Sb replacing Si at a Si dangling bond with two C and one N back bonds near the 4H-SiC(11-20)/nitrided SiO₂ interface (interface 2, depth 0.7 Å on the 4H-SiC side) was studied in HISS (remark: one site in one model; one charge is only metastable; the same calculation in HSE06 missed its lab check), where its ε(0/-1) − E_VBM, 4H-SiC equals 4.42 eV and its ε(-1/-2) − E_VBM, 4H-SiC equals 4.47 eV.
Within r2SCAN, interstitial O near the interface of Al2O3 on 4H-SiC(0001) (0.4 Å into the amorphous Al2O3 from interface 2, the C face, (000-1), of 4H-SiC against Al2O3, bonded to 1 C + 2 Si at charge +2, bonded to 1 Al + 1 C at charge -2) (remark: one site in one model; one charge is only metastable; the same calculation in HSE06 missed its lab check) is found to have an ε(+1/0) − E_VBM, 4H-SiC of -0.68 eV.